Calculated properties

* substitutional S on Al sites at the Σ3 (111)[1-10] STGB in CsCl-structured RuAl, 3.24 solute atoms per nm²: r²SCAN shortest S–Ru interatomic distance 2.30 Å, Bader charge on the sulfur solute -0.58 e, Δδn (normal expansion, relative to clean GB) 0.03 Å